Relaxed structures from a DFT study of a regular Si-O bond near the interface of SiO2 on Si(001)

They can include metastable forms and reference structures, such as a clean host or a free molecule. Learned potentials proposed many of the starting structures, and made any amorphous part.

A reaction's end (H9NO86Si166), relaxed in r2SCAN:
262
Lattice="12.1738 0 0 0 12.1738 0 -0.3008 0.1299 29.8115" pbc="T T T"
O 5.974 6.069 0.096
Si 9.363 11.251 0.121
O 3.815 1.394 0.21
Si 2.458 8.951 0.396
Si 2.265 0.926 0.535
O 10.424 10.09 0.478
Si 4.485 5.553 0.632
Si 11.724 7.678 0.625
Si 7.118 10.571 0.632
Si 5.291 1.929 0.7
Si 11.913 3.913 0.726
Si 7.464 6.613 0.662
Si 9.566 3.287 0.892
O 9.888 0.304 1.021
Si 2.326 10.985 1.677
Si 3.521 7.345 1.816
Si 6.118 0.087 1.924
Si 1.121 2.439 1.943
Si 7.21 8.589 1.924
Si 10.912 9.433 1.923
Si 8.418 4.969 2.033
Si 12.104 5.873 1.977
Si 4.823 3.743 2.071
Si 9.668 1.401 2.221
Si 4.176 11.57 3.145
Si 5.329 8.018 3.233
Si 0.519 10.425 3.162
Si 2.92 3.15 3.314
Si 1.767 6.65 3.254
Si 9.042 9.101 3.328
Si 7.808 0.7 3.433
Si 11.589 1.793 3.449
Si 6.646 4.294 3.408
Si 10.252 5.564 3.383
Si 1.131 8.56 4.542
Si 3.548 1.231 4.561
Si 5.997 6.193 4.637
Si 4.758 9.814 4.625
Si 10.882 3.69 4.691
Si 2.367 4.93 4.72
Si 8.446 10.973 4.667
Si -0.043 12.12 4.723
Si 7.208 2.494 4.787
Si 9.658 7.354 4.756
Si 1.785 0.621 6.021
Si 5.334 1.852 6.019
Si 0.524 4.321 6.047
Si 4.206 5.548 6.034
Si 11.526 7.986 6.018
Si 2.935 9.17 5.972
Si 6.599 10.385 6.009
Si 10.264 11.571 6.046
Si 9.069 3.086 6.075
Si 7.805 6.75 6.054
Si 5.99 0.041 7.376
Si 9.67 1.245 7.399
Si 1.147 2.47 7.369
Si 4.783 3.7 7.377
Si 8.435 4.918 7.408
Si -0.071 6.152 7.391
Si 3.572 7.371 7.379
Si 7.212 8.576 7.404
Si 10.884 9.772 7.419
Si 2.365 10.979 7.386
Si 7.82 0.662 8.738
Si 11.495 1.874 8.743
Si 2.963 3.107 8.733
Si 10.271 5.54 8.749
Si 1.754 6.747 8.746
Si 6.609 4.292 8.754
Si 5.399 7.957 8.764
Si 9.046 9.164 8.771
Si 0.534 10.412 8.762
Si 4.182 11.592 8.75
Si -0.073 0.075 10.121
Si 3.573 1.278 10.08
Si 7.231 2.486 10.123
Si 10.897 3.71 10.106
Si 2.37 4.923 10.111
Si 6.003 6.114 10.128
Si 9.639 7.325 10.135
Si 1.127 8.566 10.097
Si 4.809 9.785 10.118
Si 8.437 11.019 10.098
Si 2.964 9.164 11.429
Si 1.755 0.715 11.466
Si 5.388 1.869 11.458
Si 9.065 3.128 11.474
Si 0.561 4.303 11.475
Si 4.181 5.517 11.501
Si 7.822 6.704 11.519
Si 11.477 7.944 11.462
Si 6.631 10.41 11.481
Si 10.253 11.649 11.457
Si 2.366 11.017 12.722
Si 6.012 0.071 12.836
Si 9.675 1.319 12.829
Si -0.046 6.12 12.822
Si 3.57 7.374 12.83
Si 7.222 8.569 12.827
Si 10.825 9.788 12.766
Si 1.175 2.518 12.904
Si 4.776 3.665 12.852
Si 8.454 4.893 12.929
Si 0.523 10.403 14.006
Si 4.149 11.587 14.127
Si 7.839 0.761 14.186
Si 11.479 1.934 14.224
Si 10.357 5.527 14.235
Si 1.772 6.72 14.197
Si 5.389 8.007 14.185
Si 9.033 9.196 14.186
Si 3.015 3.076 14.319
Si 6.564 4.24 14.25
Si 1.164 8.638 15.4
Si -0.095 12.173 15.395
Si 6.001 6.165 15.476
Si 9.798 7.411 15.547
Si 8.389 11.082 15.483
Si 3.582 1.139 15.613
Si 2.454 4.971 15.646
Si 4.793 9.832 15.566
Si 7.12 2.431 15.735
Si 10.893 3.711 15.686
Si 7.951 6.599 16.675
Si 10.327 11.426 16.739
Si 1.766 0.157 16.785
Si 11.493 8.517 16.809
Si 2.839 9.418 16.815
Si 6.439 10.989 16.803
Si 8.834 3.556 16.925
Si 5.51 1.099 17.002
Si 0.589 4.466 16.98
Si 4.312 5.622 17.014
O 8.328 5.1 17.239
O 10.82 9.942 17.278
O 2.277 10.868 17.344
O 0.141 5.942 17.531
H 4.763 4.393 17.737
O 7.624 7.692 17.836
H 10.117 0.118 17.93
O 1.226 0.902 18.13
O 3.025 8.451 18.14
O 1.111 3.524 18.223
O 6.829 10.242 18.231
O 0.02 8.149 18.324
O 9.027 2.946 18.438
Si 4.098 7.336 18.66
Si 6.92 8.737 18.825
Si 11.498 6.287 18.944
H -0.084 8.882 18.943
Si 1.548 2.197 19.033
O 10.748 4.809 18.994
N 10.073 7.189 19.135
O 5.428 8.183 19.06
Si 4.571 1.359 19.213
O 3.159 2.207 19.302
H 10.006 8.177 19.294
H 9.241 6.723 19.454
Si 9.615 3.898 19.627
O 4.291 12.017 19.776
O 3.69 6.68 20.119
O 5.632 2.095 20.196
O 0.397 6.274 20.167
O 7.79 8.78 20.189
O 8.435 4.763 20.325
O 0.662 2.033 20.385
H 2.115 11.005 20.604
O 10.33 3.019 20.739
O 6.071 5.709 20.791
Si 3.457 11.386 21.041
O 8.021 1.332 21.058
H 2.436 7.842 21.075
O 8.725 11.034 21.162
O 10.677 0.61 21.283
Si 11.475 2.037 21.256
Si 4.69 6.325 21.374
Si 6.602 1.974 21.487
Si 7.314 4.924 21.47
Si 0.551 6.873 21.645
Si 8.094 9.606 21.552
Si 9.124 0.322 21.693
O 1.732 7.978 21.718
O 4.208 10.094 21.663
O 6.851 3.478 22.035
O 11.367 7.623 22.087
O 3.366 0.351 22.19
O 5.014 7.671 22.195
O 3.999 5.203 22.304
O 6.704 9.75 22.343
O 9.168 8.891 22.497
O 5.888 1.073 22.643
O 0.798 5.613 22.633
Si 5.198 9.227 22.588
O 11.816 2.576 22.747
O 7.821 5.814 22.729
Si 4.357 1.125 23.201
O 3.913 2.67 23.172
O 10.003 4.536 23.192
Si 10.402 8.178 23.235
O 8.974 0.473 23.302
Si 3.882 4.216 23.581
Si 11.018 3.461 23.849
Si 8.977 5.603 23.847
O 9.774 6.978 24.132
Si 1.079 5.269 24.177
O 11.253 9.144 24.224
O 4.936 9.409 24.184
O 2.473 4.487 24.308
O 11.268 0.203 24.472
Si 9.819 0.903 24.604
O 4.246 0.43 24.669
O 10.08 2.491 24.736
O -0.076 4.272 24.74
O 5.06 4.504 24.663
O 1.683 11.988 24.943
O 1.12 6.642 25.014
O 4.796 7.037 25.128
O 8.38 5.064 25.24
Si 5.415 8.496 25.442
O 7.043 8.502 25.585
Si 0.211 12.14 25.603
Si 3.077 12.264 25.739
Si 4.951 5.604 25.85
Si 11.164 9.366 25.836
O 9.041 0.445 25.918
O 9.573 9.426 26.105
O -0.241 10.73 26.302
Si 1.107 7.358 26.461
O 2.247 8.508 26.482
O 0.308 1.303 26.558
O 11.851 8.115 26.625
Si 8.053 9.258 26.614
O 2.905 1.384 26.71
Si 7.755 5.053 26.724
O 6.291 5.735 26.733
O 3.292 10.992 26.708
O 3.688 5.227 26.765
O 7.435 10.743 26.827
O 4.803 8.963 26.872
O 7.457 3.536 27.179
Si 3.305 9.468 27.239
Si 8.256 12.086 27.2
Si 1.555 1.916 27.444
O 1.75 3.536 27.606
O 1.387 6.193 27.573
O 8.74 5.862 27.733
O 7.247 1.023 27.78
Si 2.479 4.993 27.802
O 8.146 8.449 28.008
Si 7.277 2.512 28.407
O 9.314 11.724 28.367
Si 8.734 7.136 28.773
O 3.002 9.38 28.829
O 1.275 1.202 28.874
H -0.161 4.284 29.128
O 5.886 2.627 29.245
H 6.034 10.49 29.198
O 8.557 2.792 29.349
O 3.155 5.151 29.27
O 10.26 7.422 29.312
O 0.661 8.459 29.807

A reaction's end (H9NO86Si166), relaxed in r2SCAN:
262
Lattice="12.1738 0 0 0 12.1738 0 -0.3008 0.1299 29.8115" pbc="T T T"
O 5.988 6.071 0.097
Si 9.367 11.248 0.123
O 3.821 1.395 0.206
Si 2.472 8.95 0.405
Si 2.272 0.927 0.54
O 10.43 10.09 0.479
Si 4.501 5.552 0.638
Si 11.736 7.679 0.626
Si 7.123 10.569 0.635
Si 5.298 1.928 0.699
Si 11.92 3.911 0.729
Si 7.474 6.618 0.671
Si 9.573 3.288 0.892
O 9.891 0.308 1.013
Si 2.335 10.985 1.68
Si 3.53 7.34 1.821
Si 6.124 0.086 1.925
Si 1.128 2.438 1.948
Si 7.216 8.59 1.932
Si 10.921 9.431 1.925
Si 8.427 4.969 2.034
Si 12.113 5.872 1.978
Si 4.834 3.74 2.074
Si 9.674 1.4 2.219
Si 4.184 11.567 3.148
Si 5.336 8.014 3.24
Si 0.526 10.421 3.163
Si 2.929 3.146 3.316
Si 1.775 6.645 3.257
Si 9.052 9.099 3.331
Si 7.816 0.697 3.434
Si 11.594 1.789 3.449
Si 6.656 4.291 3.412
Si 10.26 5.562 3.385
Si 1.138 8.555 4.542
Si 3.556 1.227 4.564
Si 6.004 6.187 4.643
Si 4.764 9.81 4.629
Si 10.887 3.686 4.692
Si 2.374 4.924 4.722
Si 8.454 10.97 4.669
Si -0.037 12.116 4.723
Si 7.216 2.489 4.79
Si 9.664 7.35 4.759
Si 1.79 0.615 6.021
Si 5.342 1.844 6.023
Si 0.53 4.314 6.047
Si 4.212 5.538 6.038
Si 11.533 7.98 6.018
Si 2.941 9.164 5.974
Si 6.606 10.379 6.011
Si 10.271 11.566 6.048
Si 9.076 3.082 6.079
Si 7.813 6.746 6.059
Si 5.997 0.032 7.381
Si 9.678 1.239 7.4
Si 1.15 2.463 7.368
Si 4.787 3.689 7.383
Si 8.441 4.914 7.412
Si -0.064 6.145 7.39
Si 3.577 7.362 7.38
Si 7.218 8.571 7.409
Si 10.891 9.766 7.419
Si 2.37 10.973 7.386
Si 7.831 0.652 8.738
Si 11.502 1.866 8.746
Si 2.963 3.093 8.736
Si 10.28 5.533 8.749
Si 1.759 6.738 8.748
Si 6.613 4.287 8.758
Si 5.401 7.949 8.764
Si 9.055 9.156 8.774
Si 0.54 10.404 8.762
Si 4.186 11.582 8.752
Si -0.067 0.064 10.123
Si 3.569 1.262 10.086
Si 7.244 2.478 10.118
Si 10.906 3.703 10.108
Si 2.374 4.91 10.111
Si 6.004 6.11 10.132
Si 9.649 7.315 10.137
Si 1.13 8.557 10.098
Si 4.803 9.772 10.12
Si 8.448 11.01 10.102
Si 5.393 1.869 11.441
Si 2.959 9.154 11.44
Si 1.756 0.682 11.481
Si 9.075 3.119 11.475
Si 0.57 4.29 11.479
Si 4.176 5.519 11.505
Si 7.831 6.692 11.515
Si 11.486 7.932 11.467
Si 6.633 10.396 11.467
Si 10.268 11.633 11.466
Si 6.002 0.063 12.803
Si 9.692 1.31 12.83
Si 4.798 3.668 12.839
Si -0.037 6.106 12.827
Si 3.545 7.365 12.848
Si 7.231 8.56 12.813
Si 10.831 9.769 12.779
Si 2.344 10.983 12.759
Si 1.186 2.497 12.902
Si 8.47 4.884 12.931
Si 7.825 0.747 14.141
Si 0.513 10.335 14.072
Si 4.156 11.581 14.113
Si 11.504 1.905 14.238
Si 10.359 5.552 14.236
Si 1.743 6.733 14.243
Si 5.39 8.002 14.156
Si 9.036 9.165 14.182
Si 3.045 3.06 14.293
Si 6.577 4.245 14.255
Si 8.381 11.077 15.428
Si -0.088 12.136 15.426
Si 6.001 6.186 15.475
Si 1.085 8.587 15.547
Si 4.789 9.814 15.527
Si 3.609 1.143 15.6
Si 2.499 4.947 15.623
Si 9.882 7.45 15.564
Si 7.125 2.395 15.704
Si 10.925 3.718 15.666
Si 8.004 6.58 16.593
Si 10.26 11.487 16.735
Si 1.809 0.153 16.773
Si 2.862 9.409 16.82
Si 6.457 10.924 16.769
Si 8.85 3.518 16.862
Si 5.54 1.052 16.995
Si 0.663 4.413 16.957
Si 4.338 5.587 17.009
O 8.299 5.047 17.122
Si 11.512 8.672 17.212
O 2.438 10.916 17.318
O 10.59 10.021 17.399
O 0.29 5.897 17.61
H 4.812 4.353 17.706
H 10.017 0.287 17.835
O 7.892 7.579 17.917
O 1.26 0.87 18.138
O 3.245 8.5 18.141
O 6.88 10.112 18.161
O 1.057 3.485 18.264
O 0.608 9.008 18.3
O 9.042 2.956 18.403
H 9.704 7.545 18.494
Si 4.2 7.302 18.65
N 10.704 7.702 18.656
Si 7.065 8.643 18.811
O 10.38 5.126 18.938
Si 11.565 6.177 18.912
Si 1.583 2.16 19.039
H 0.448 9.638 19.01
O 5.617 7.992 19.063
Si 4.607 1.361 19.2
O 3.196 2.216 19.267
H 10.771 8.307 19.473
Si 9.536 3.926 19.599
O 4.323 12.035 19.807
O 3.692 6.709 20.111
O 5.648 2.12 20.195
O 0.3 6.241 20.213
O 7.946 8.786 20.169
O 0.755 1.976 20.429
O 8.333 4.593 20.416
O 10.572 3.188 20.546
H 2.121 11.023 20.563
O 6.023 5.68 20.824
H 2.39 7.845 20.989
Si 3.453 11.392 21.037
O 8.035 1.463 21.116
O 8.683 11.123 21.119
O 10.638 0.727 21.24
Si 11.524 2.098 21.216
Si 4.652 6.33 21.385
Si 6.562 2 21.524
Si 7.231 4.89 21.54
Si 8.115 9.667 21.52
O 1.693 8.008 21.638
Si 9.109 0.39 21.688
Si 0.506 6.922 21.665
O 4.178 10.086 21.661
O 11.308 7.698 22.023
O 3.33 0.337 22.206
O 6.718 3.484 22.159
O 4.993 7.669 22.211
O 6.689 9.749 22.246
O 3.925 5.218 22.304
O 9.183 9.037 22.539
O 5.856 1.034 22.628
Si 5.195 9.23 22.565
O 11.797 2.637 22.719
O 0.744 5.693 22.677
O 7.775 5.826 22.748
Si 4.33 1.114 23.204
O 3.899 2.665 23.165
O 9.968 4.558 23.169
Si 10.386 8.238 23.233
O 8.989 0.455 23.302
Si 3.841 4.212 23.572
Si 10.987 3.49 23.834
Si 8.955 5.629 23.842
O 9.752 7.013 24.084
Si 1.051 5.287 24.205
O 11.295 9.134 24.232
O 4.981 9.431 24.167
O 2.419 4.458 24.287
O 11.288 0.231 24.464
Si 9.829 0.908 24.599
O 5.016 4.521 24.649
O 4.242 0.435 24.678
O 10.059 2.503 24.707
O -0.127 4.307 24.744
O 1.689 11.992 24.958
O 1.136 6.642 25.059
O 4.797 7.059 25.117
O 8.391 5.094 25.248
Si 5.43 8.512 25.433
O 7.058 8.498 25.586
Si 0.215 12.158 25.609
Si 4.933 5.622 25.837
Si 11.178 9.374 25.844
Si 3.08 12.273 25.756
O 9.068 0.448 25.92
O 9.582 9.423 26.083
O -0.247 10.749 26.303
Si 1.116 7.371 26.5
O 2.257 8.519 26.501
O 0.311 1.321 26.562
O 11.86 8.132 26.647
Si 8.065 9.263 26.611
O 2.907 1.398 26.718
Si 7.747 5.067 26.727
O 3.662 5.261 26.747
O 6.275 5.733 26.717
O 3.297 11.005 26.729
O 7.449 10.75 26.809
O 4.816 8.983 26.859
O 7.459 3.547 27.176
Si 8.269 12.09 27.197
Si 3.322 9.478 27.252
Si 1.558 1.93 27.453
O 1.751 3.551 27.607
O 1.385 6.211 27.617
O 8.726 5.879 27.737
O 7.262 1.032 27.766
Si 2.481 5.006 27.814
O 8.165 8.467 28.01
Si 7.286 2.518 28.404
O 9.319 11.718 28.366
Si 8.741 7.149 28.782
O 3.029 9.377 28.841
O 1.278 1.21 28.879
H -0.156 4.281 29.131
O 5.894 2.623 29.241
H 6.043 10.486 29.197
O 8.567 2.799 29.342
O 3.182 5.145 29.267
O 10.272 7.424 29.309
O 0.675 8.461 29.806

A reaction's end (H9NO86Si166), relaxed in r2SCAN:
262
Lattice="12.1738 0 0 0 12.1738 0 -0.3008 0.1299 29.8115" pbc="T T T"
O 5.983 6.069 0.104
Si 9.369 11.25 0.109
O 3.807 1.393 0.217
Si 2.475 8.943 0.387
Si 2.258 0.922 0.534
O 10.414 10.072 0.462
Si 4.501 5.543 0.648
Si 11.745 7.673 0.635
Si 7.12 10.57 0.619
Si 5.287 1.918 0.702
Si 11.906 3.911 0.714
Si 7.469 6.618 0.674
Si 9.558 3.276 0.88
O 9.899 0.284 1.032
Si 2.325 10.979 1.665
Si 3.524 7.339 1.815
Si 6.113 0.078 1.919
Si 1.112 2.44 1.935
Si 7.204 8.595 1.924
Si 10.909 9.431 1.912
Si 8.416 4.961 2.029
Si 12.108 5.864 1.981
Si 4.83 3.734 2.078
Si 9.663 1.397 2.215
Si 0.511 10.427 3.146
Si 4.168 11.565 3.135
Si 5.324 8.018 3.231
Si 2.913 3.151 3.303
Si 1.767 6.649 3.251
Si 9.039 9.103 3.321
Si 7.8 0.699 3.425
Si 11.578 1.801 3.441
Si 6.648 4.292 3.412
Si 10.246 5.564 3.377
Si 3.536 1.23 4.544
Si 1.114 8.561 4.528
Si 5.988 6.191 4.635
Si 4.741 9.812 4.617
Si 10.871 3.694 4.687
Si 2.361 4.929 4.713
Si 8.433 10.972 4.658
Si 12.114 12.122 4.702
Si 7.201 2.49 4.783
Si 9.644 7.354 4.75
Si 1.762 0.631 5.993
Si 5.319 1.849 6.003
Si 0.514 4.329 6.035
Si 4.194 5.544 6.029
Si 11.511 7.99 6.009
Si 2.914 9.173 5.958
Si 6.58 10.383 5.997
Si 10.249 11.576 6.031
Si 9.057 3.091 6.069
Si 7.791 6.755 6.053
Si 1.132 2.477 7.348
Si 5.964 0.036 7.36
Si 9.654 1.248 7.384
Si 4.763 3.688 7.366
Si 8.415 4.92 7.403
Si 12.087 6.156 7.381
Si 3.549 7.372 7.363
Si 7.187 8.581 7.401
Si 10.86 9.778 7.404
Si 2.33 10.992 7.353
Si 7.798 0.659 8.711
Si 11.48 1.889 8.718
Si 2.942 3.097 8.725
Si 6.582 4.288 8.741
Si 10.253 5.547 8.738
Si 1.738 6.748 8.737
Si 0.509 10.427 8.738
Si 4.133 11.61 8.716
Si 5.362 7.967 8.753
Si 9.022 9.178 8.761
Si -0.091 0.095 10.094
Si 3.537 1.271 10.089
Si 7.201 2.47 10.097
Si 10.876 3.714 10.091
Si 2.358 4.915 10.097
Si 5.957 6.111 10.106
Si 9.612 7.335 10.116
Si 1.102 8.581 10.068
Si 4.732 9.81 10.077
Si 8.413 11.035 10.091
Si 9.032 3.11 11.436
Si 11.458 7.965 11.427
Si 2.914 9.173 11.428
Si 6.542 10.466 11.407
Si 10.246 11.691 11.437
Si 1.716 0.69 11.48
Si 5.36 1.88 11.45
Si 0.552 4.291 11.453
Si 4.151 5.514 11.511
Si 7.778 6.708 11.474
Si 7.082 8.604 12.688
Si 10.822 9.826 12.722
Si 5.973 0.095 12.839
Si 9.667 1.345 12.841
Si -0.046 6.132 12.76
Si 3.503 7.374 12.825
Si 2.298 10.989 12.769
Si 1.159 2.508 12.901
Si 4.772 3.667 12.869
Si 8.398 4.87 12.863
Si 8.877 9.328 13.937
Si 10.322 5.511 14.076
Si 5.329 8.023 14.143
Si 0.471 10.347 14.107
Si 4.107 11.592 14.129
Si 7.811 0.812 14.187
Si 1.719 6.704 14.218
Si 11.48 1.958 14.255
Si 3.006 3.044 14.315
Si 6.564 4.254 14.283
Si 9.551 7.465 15.083
Si 8.323 11.091 15.42
Si 5.918 6.2 15.467
Si 4.716 9.814 15.544
Si -0.126 12.177 15.453
Si 3.566 1.127 15.644
Si 10.951 3.834 15.649
Si 2.454 4.932 15.629
Si 1.043 8.521 15.556
Si 7.177 2.468 15.805
Si 7.915 6.677 16.516
Si 11.085 8.393 16.522
Si 10.251 11.374 16.715
Si 1.758 0.118 16.843
Si 6.39 10.96 16.77
Si 8.956 3.695 16.913
Si 2.804 9.352 16.871
Si 5.529 1.099 17.005
Si 0.664 4.487 17.048
Si 4.279 5.581 17.011
O 8.371 5.221 17.1
O 10.693 9.846 17.173
O 2.276 10.82 17.356
H 4.79 4.339 17.666
O 0.463 5.919 17.769
O 10.677 7.369 17.788
O 7.947 7.754 17.776
H 10.006 12.169 17.948
H 9.758 7.476 18.1
O 1.271 0.803 18.235
O 1.016 3.389 18.209
O 3.153 8.452 18.206
O 6.817 10.187 18.175
O 9.406 3.327 18.435
Si 4.179 7.273 18.679
Si 7.057 8.698 18.763
O 5.631 7.969 18.928
Si 1.582 2.146 19.07
Si 11.852 6.587 19.076
H 11.639 9.021 19.108
Si 4.6 1.379 19.211
O 3.2 2.241 19.246
O 10.481 5.681 19.385
N 0.028 8.242 19.402
Si 9.78 4.286 19.711
O 4.31 12.041 19.772
H 0.706 8.528 20.089
O 7.912 8.809 20.122
O 5.63 2.128 20.218
O 3.778 6.691 20.166
O 0.625 5.984 20.31
O 0.809 2.002 20.485
O 8.407 4.617 20.473
O 10.761 3.403 20.603
H 2.25 10.844 20.642
O 6.075 5.633 20.874
O 8.017 1.388 21.032
O 8.796 11.087 21.127
Si 3.558 11.349 21.055
O 10.632 0.843 21.151
Si 11.562 2.185 21.239
H 2.513 7.68 21.233
Si 6.59 1.967 21.514
Si 4.728 6.305 21.451
Si 8.263 9.607 21.493
Si 9.148 0.399 21.638
Si 7.299 4.858 21.588
O 4.45 10.135 21.648
Si 0.682 6.611 21.78
O 1.837 7.755 21.916
O 3.382 0.307 22.205
O 6.794 3.431 22.171
O 11.478 7.319 22.245
O 5.103 7.669 22.217
O 9.436 8.896 22.314
O 3.999 5.229 22.416
O 6.916 9.638 22.377
O 5.904 0.986 22.62
Si 5.372 9.215 22.596
O 11.796 2.579 22.791
O 0.922 5.348 22.753
O 7.808 5.766 22.827
Si 4.385 1.084 23.206
O 3.995 2.647 23.171
Si 10.502 8.11 23.225
O 9.028 0.502 23.251
O 10.074 4.59 23.295
Si 3.939 4.174 23.653
Si 11.036 3.453 23.925
Si 8.994 5.624 23.919
O 9.694 7.056 24.164
O 11.334 9.098 24.212
O 5.062 9.415 24.182
Si 1.156 5.112 24.315
O 11.282 0.194 24.474
O 2.555 4.342 24.468
Si 9.831 0.893 24.589
O 4.274 0.409 24.681
O 5.122 4.48 24.726
O 10.063 2.479 24.767
O -0.031 4.156 24.879
O 1.708 11.99 24.929
O 1.173 6.534 25.071
O 4.848 7.028 25.133
O 8.431 5.067 25.316
Si 5.479 8.483 25.448
O 7.104 8.459 25.602
Si 0.235 12.13 25.593
Si 3.096 12.245 25.741
Si 11.22 9.339 25.82
O 9.027 0.4 25.877
Si 4.994 5.607 25.887
O 9.629 9.417 26.095
O -0.193 10.708 26.285
Si 1.147 7.316 26.484
O 2.294 8.46 26.478
O 0.331 1.29 26.552
O 11.897 8.088 26.62
Si 8.114 9.231 26.614
O 2.927 1.356 26.724
O 3.298 10.962 26.697
Si 7.772 5.042 26.779
O 3.726 5.259 26.808
O 6.324 5.754 26.783
O 7.471 10.703 26.838
O 4.844 8.959 26.865
O 7.44 3.52 27.19
Si 3.337 9.44 27.23
Si 8.268 12.066 27.184
Si 1.575 1.904 27.441
O 1.787 3.524 27.604
O 1.413 6.18 27.63
O 7.248 0.999 27.758
Si 2.511 4.979 27.828
O 8.761 5.813 27.811
O 8.208 8.427 28.009
Si 7.271 2.481 28.403
O 9.331 11.742 28.36
Si 8.761 7.121 28.803
O 3.026 9.357 28.821
O 1.274 1.2 28.873
H -0.163 4.286 29.119
O 5.881 2.595 29.241
H 6.032 10.484 29.188
O 8.55 2.759 29.347
O 3.175 5.109 29.301
O 10.29 7.401 29.326
O 0.676 8.454 29.808
